With DFT (PBEsol), we obtain for germanium-site silicon in monoclinic SnIn<sub>2</sub>GeTe<sub>4</sub> [P2/m] (substitution level 1/4) a substitution energy of 0.58 eV.
Calculations on Ir substituting for In in zinc-blende InP [F-43m] (1 in 16) with WC (remark: doubtful: the moment doesn't fit the electron count, so bands are partly filled on this k-mesh) yield a calculated widest gap near the Fermi level of 0.207 eV and a calculated gap between filled and empty levels of 0.000 eV. Measurements on InP (F-43m) find a band gap of 1.3 eV (p-type).